Within PBE0-D3(BJ)//ωB97X-D3(BJ), gaseous SiF2ClBr (name: bromochlorodifluorosilane) (remark: not checked against measurements) is found to have an AEA of 0.81 eV and an anion vertical electron detachment energy (VEDE) of 2.91 eV. Within ωB97M-V//ωB97X-D3(BJ), gaseous CoF(CO) (name: carbonylfluorocobalt) (remark: not checked against measurements; spin-contaminated) is found to have an AEA of 1.43 eV.